DFT results

compound & case & method & remark & result \\
\hline
aqueous-phase rupture of the Ti–N linkage in TiF$_{3}$-NH$_{2}$, a molecular model of surface-oxidised titanium nitride, by water alone & model with 3 extra explicit waters, bond hydrolysis in pure water & r2SCAN-D4/SMD//B3LYP-D4 & this method missed its lab check; the change with temperature is unreliable; the metal has fewer neighbors than in many solids, so may react far more easily than its film; the metal may hold too few waters; ωB97M-V's barriers on metals are below measured ones & log10 of the Eyring rate per bond in s⁻¹ (80 °C, in pure water) 5.9; log10 of the Eyring rate per bond in s⁻¹ (160 °C, in pure water) 7.1 \\
the aqueous cleavage of the Si-N bond of Si(NHSiH3)(OH)2-NHSiH3 (a cluster model of silicon nitride) by H2PO4⁻ & 3 further explicit waters, etchant at 1 mol/L, associative path & LC-ωPBE-D3(BJ)/SMD//B3LYP-D4 & this method missed its lab check; the change with temperature is unreliable; ωB97M-V's Si-N barriers are far below those from measured etch rates & log10 of the Eyring rate per bond in s⁻¹ (80 °C, 1 mol/L of etchant) 3.2; log10 of the Eyring rate per bond in s⁻¹ (160 °C, 1 mol/L of etchant) 2.9 \\
aqueous oxidation of the Si-H bond of Si(CH3)3-H (a cluster model of hydrogen-rich SiC or SiCO) by H2O2 & concerted oxidation with 3 additional explicit waters, etchant concentration 1 mol L⁻¹ & ωB97M-V/C-PCM//B3LYP-D4 & this method missed its lab check; the change with temperature is unreliable; B3LYP-D4 and ωB97M-V disagree, so the saddle may be misplaced; probably too high, as this functional overestimates saddles with a long O-O bond & log10 of the Eyring rate per bond in s⁻¹ (80 °C, 1 mol/L of etchant) -13.5 \\
acidic hydrolysis of Si(OH)$_{3}$-F with H$_{3}$O⁺ in aqueous solution (Si–F bond scission) & associative pathway, 6 additional explicit waters, etchant concentration 1 mol/L & PBE0-D3(BJ)/SMD//B3LYP-D4 & this method missed its lab check; the change with temperature is unreliable; probably too high, as the hydronium must stay beside the bond & log10 of the Eyring rate per bond in s⁻¹ (80 °C, 1 mol/L of etchant) 0.3; log10 of the Eyring rate per bond in s⁻¹ (160 °C, 1 mol/L of etchant) 0.5 \\
aqueous-phase HF$_{2}$⁻ attack cleaving the Ta–N linkage of the TaO(OH)$_{2}$-NHTaO(OH)$_{2}$ cluster representing an oxidized tantalum nitride surface & explicit solvation by 3 further H2O, 1 mol dm⁻³ etchant, mechanism in which the metal first coordinates the new ligand & r2SCAN-D4/SMD//B3LYP-D4 & this method missed its lab check; the metal has fewer neighbors than in many solids, so may react far more easily than its film; the metal may hold too few waters; ωB97M-V's barriers on metals are below measured ones; forms with a further bridge, which can be much lower, were left out & log10 of the Eyring rate per bond in s⁻¹ (25 °C, 1 mol/L of etchant) 5.3 \\
reaction of H$_{3}$O⁺(aq) with the SnO$_{2}$ model cluster Sn(OH)$_{3}$-OSn(OH)$_{3}$ that hydrolyzes the Sn–O bond & hydrolysis in 1 M etchant with 6 extra explicit solvent waters & LC-ωPBE-D3(BJ)/SMD//B3LYP-D4 & this method missed its lab check; the change with temperature is unreliable; the metal has fewer neighbors than in many solids, so may react far more easily than its film; the metal may hold too few waters; ωB97M-V's barriers on metals are below measured ones; forms with a further bridge, which can be much lower, were left out & log10 of the Eyring rate per bond in s⁻¹ (80 °C, 1 mol/L of etchant) 3.8; log10 of the Eyring rate per bond in s⁻¹ (160 °C, 1 mol/L of etchant) 5.4 \\
In(NH$_{2}$)$_{2}$(NH$_{3}$)-NHIn(NH$_{2}$)$_{2}$(NH$_{3}$) + H$_{2}$O$_{2}$(aq) In-N bond-cleavage step without O-O scission, on a cluster model of InN & explicit solvation by 3 further H2O, 1 mol dm⁻³ etchant, mechanism in which the metal first coordinates the new ligand & ωB97M-V/C-PCM//B3LYP-D4 & this method missed its lab check; the change with temperature is unreliable; the metal has fewer neighbors than in many solids, so may react far more easily than its film; the metal may hold too few waters; ωB97M-V's barriers on metals are below measured ones; forms with a further bridge, which can be much lower, were left out & log10 of the Eyring rate per bond in s⁻¹ (80 °C, 1 mol/L of etchant) 5.7 \\
the aqueous cleavage of the Al-O bond of Al(OH)2(H2O)-OSi(OH)3 (a cluster model of a silicate of Al) by two HF & 3 further explicit waters, etchant at 1 mol/L, its parts already together, a path on which the metal first binds the new group & PBE0-D3(BJ)/SMD//B3LYP-D4 & this method missed its lab check; the metal has fewer neighbors than in many solids, so may react far more easily than its film; the metal may hold too few waters; ωB97M-V's barriers on metals are below measured ones; forms with a further bridge, which can be much lower, were left out & log10 of the Eyring rate per bond in s⁻¹ (25 °C, 1 mol/L of preassociated etchant) 6.2 \\
aqueous oxidation of the Si-P bond of SiH2(OH)-PH2 (a cluster model of phosphorus-doped silicon) by H2SO5 & stepwise oxidation mechanism, with 3 additional explicit waters, etchant as a preformed complex at 1 M & ωB97M-V/C-PCM//B3LYP-D4 & this method missed its lab check; the change with temperature is unreliable; B3LYP-D4 and ωB97M-V disagree, so the saddle may be misplaced & log10 of the Eyring rate per bond in s⁻¹ (80 °C, 1 mol/L of preassociated etchant) -1.6; log10 of the Eyring rate per bond in s⁻¹ (130 °C, 1 mol/L of preassociated etchant) -0.9 \\
aqueous cleavage of the Zr-O bond of ZrF$_{3}$-OSi(OH)$_{3}$ (a cluster model of a silicate of Zr) by water & model with 3 extra explicit waters, bond hydrolysis in pure water & PBE0-D3(BJ)/SMD//B3LYP-D4 & this method missed its lab check; the change with temperature is unreliable; the metal has fewer neighbors than in many solids, so may react far more easily than its film; the metal may hold too few waters; ωB97M-V's barriers on metals are below measured ones; forms with a further bridge, which can be much lower, were left out & log10 of the Eyring rate per bond in s⁻¹ (80 °C, in pure water) 4.1; log10 of the Eyring rate per bond in s⁻¹ (160 °C, in pure water) 5.7 \\
aqueous reaction in which the HO$_{2}$⁻ anion oxidizes the silicon–germanium bond of the SiGe model cluster SiH$_{2}$(GeH$_{3}$)-GeH$_{3}$ & 6 additional explicit water molecules, 1 M etchant, stepwise oxidation & r2SCAN-D4/SMD//B3LYP-D4 & this method missed its lab check; the change with temperature is unreliable; ωB97M-V's barriers for Ge and SiGe are far above those from measured etch rates & log10 of the Eyring rate per bond in s⁻¹ (80 °C, 1 mol/L of etchant) 5.3 \\
the aqueous oxidation of the Ge-H bond of GeH(SiH3)2-H (a cluster model of SiGe) by H2O2 with F⁻ & 3 further explicit waters, etchant at 1 mol/L, its parts already together, one-step oxidation & ωB97M-V/C-PCM//B3LYP-D4 & this method missed its lab check; the change with temperature is unreliable; B3LYP-D4 and ωB97M-V disagree, so the saddle may be misplaced; probably too high, as this functional overestimates saddles with a long O-O bond; ωB97M-V's barriers for Ge and SiGe are far above those from measured etch rates & log10 of the Eyring rate per bond in s⁻¹ (80 °C, 1 mol/L of preassociated etchant) -13.4 \\